Simulation summary

Q: What does r2SCAN+rVV10 give for BaSnS₃ in Pnma?
A: The binding energy EB of the indirect exciton screened by both electronic and ionic polarisation is 0.0669 eV, the lowest exciton binding energy including phonon screening is 0.0669 eV, the radius of the lowest excitonic state with phonon screening is 8.0 angstrom, the energy below which phonons contribute 90% of the ionic screening is 41 meV and the ionic-screening reduction in Eb relative to its value with electronic screening only (lowest exciton, direct or indirect) is 55 %.

Q: What does r2SCAN+rVV10 give for Li₂Ga₂GeS₆ in Fdd2?
A: The binding energy EB of the indirect exciton screened by both electronic and ionic polarisation is 0.2337 eV, the lowest exciton binding energy including phonon screening is 0.2337 eV, the radius of the lowest excitonic state with phonon screening is 4.2 angstrom, the energy below which phonons contribute 90% of the ionic screening is 53 meV and the ionic-screening reduction in Eb relative to its value with electronic screening only (lowest exciton, direct or indirect) is 37 %.

Task: estimate the r2SCAN+rVV10 result for Sr₂H₂Te in I4/mmm.
Answer: binding energy EB of the indirect exciton screened by both electronic and ionic polarisation 0.0571 eV, lowest exciton binding energy including phonon screening 0.0571 eV, radius of the lowest excitonic state with phonon screening 11.7 angstrom, ionic-screening reduction in Eb relative to its value with electronic screening only (lowest exciton, direct or indirect) 60 % and energy below which phonons contribute 90% of the ionic screening 122 meV